Computed values

a-Te-Ge-As (14 at.% Ge and 8 at.% As, balance Te) was studied in r2SCAN with HSE06's shift (remark: a learned potential made the glass), where its refractive index at a wavelength of 1550 nm equals 4.467.
Within r²SCAN, amorphous tin silicon indium oxide (Sn<sub>0.49</sub>Si<sub>0.28</sub>In<sub>0.23</sub>O<sub>1.885</sub>) (remark: a learned potential made the glass) is found to have a static dielectric constant ε<sub>0</sub> of 11.1.
Within r²SCAN, a-IGTO (In:Ga:Sn = 66:24:10) (remark: a learned potential made the glass) is found to have a static dielectric constant ε<sub>0</sub> of 15.9.
amorphous hafnium titanium tantalum oxide (Hf<sub>0.54</sub>Ti<sub>0.3</sub>Ta<sub>0.16</sub>O<sub>2.08</sub>) was studied in r²SCAN (remark: a learned potential made the glass), where its static dielectric constant ε<sub>0</sub> equals 22.1.
Within r2SCAN+rVV10, a-Si<sub>0.873</sub>N<sub>0.127</sub>:H (37 at.% H, mass density 2.264 g cm⁻³) (remark: a learned potential made the glass) is found to have an elastic modulus of 94.9 GPa, a mean number of nearest neighbours of 3.88, an average nearest-neighbor bond length of 2.182 Å, an energy of formation ΔE<sub>f</sub> of 0.0443 eV per atom and a P of 7.1 GPa.
Within r²SCAN, amorphous aluminum tin zinc oxide (Al<sub>0.4</sub>Sn<sub>0.35</sub>Zn<sub>0.25</sub>O<sub>1.55</sub>) (remark: a learned potential made the glass) is found to have a static dielectric constant ε<sub>0</sub> of 12.9.
amorphous Ge27Te51Se22 was studied in r2SCAN+rVV10 (remark: a learned potential made the glass), where its ρ equals 5.067 g cm⁻³, its elastic modulus equals 19.5 GPa, its mean number of nearest neighbours equals 2.60, its average nearest-neighbor bond length equals 2.587 Å and its energy of formation ΔE<sub>f</sub> equals -0.0166 eV per atom.
Within r2SCAN with HSE06's shift, a-AlBaON (26.1 at.% Al, 20.5 at.% Ba, 41.2 at.% O and 12.3 at.% N) (remark: a learned potential made the glass) is found to have a calculated band gap energy by the Tauc method of 3.56 eV and a refractive index at a wavelength of 633 nm of 1.887.